| Formula | Symmetry | System | Method | Remark | Result |
|---|---|---|---|---|---|
| Pb₄Sb₂O | I4/mmm, tetragonal | - | PBEsol | doubtful | density of states within about 0.2 eV of the Fermi level 0.127 states/eV per atom |
| Sn₂VNb₅ | P-4m2, tetragonal | - | HSE06 | - | density of states within about 0.2 eV of the Fermi level 1.033 states/eV per atom |
| Sc3Ni2Zn | P4/mmm | - | PBEsol+SOC | doubtful | density of states within about 0.2 eV of the Fermi level 0.715 states/eV per atom |
| Cu₃W | Pmm2, orthorhombic | using the WAl₃ cell parameters | r²SCAN+D3(BJ)-ATM | - | density of states within about 0.2 eV of the Fermi level 0.695 states/eV per atom; mean Fermi velocity 3.043 10⁵ m/s |
| ScLaS₂ | P4/mmm, tetragonal | using the LaYS₂ cell parameters | r2SCAN | - | density of states within about 0.2 eV of the Fermi level 0.711 states/eV per atom; mean Fermi velocity 5.223 10⁵ m/s; Drude plasma energy (mean over directions) 5.278 eV; Drude plasma energy (in the basal plane) 5.279 eV; Drude plasma energy (along c) 5.277 eV; resistivity times mean free path, ρλ (mean over directions) 11.00 10⁻¹⁶ Ω m² |
| SnMg₄Sb | P4/mmm, tetragonal | - | revTPSS | doubtful | density of states within about 0.2 eV of the Fermi level 0.369 states/eV per atom |
| In₂Mg | R32, rhombohedral | - | HSE06 | doubtful | density of states within about 0.2 eV of the Fermi level 0.423 states/eV per atom |
| TaTi₂S₅Se | P3m1, trigonal | - | rVV10 | - | density of states within about 0.2 eV of the Fermi level 0.366 states/eV per atom |